r²SCAN predicts that LiN (space group #62) has a fully quasi-harmonic mean linear thermal expansivity at room temperature computed with r2SCAN of 27.6 ppm/°C, a degree of cancellation of the positive thermal expansivity contribution by negative-γ phonon modes at room temperature (r2SCAN meta-GGA) of 0.00 % and an Eα² at room temperature (Young's modulus E, mean linear CTE α from r2SCAN) of 77.0 J/(m³ K²).

r²SCAN gives CaSnN₂ (space group No. 166) a fully quasi-harmonic mean linear thermal expansivity at room temperature computed with r2SCAN of 9.2 ppm/°C, a degree of cancellation of the positive thermal expansivity contribution by negative-γ phonon modes at room temperature (r2SCAN meta-GGA) of 0.00 % and a phonon thermal conductivity divided by linear expansion coefficient at room temperature from r2SCAN of 1.86 MW/m.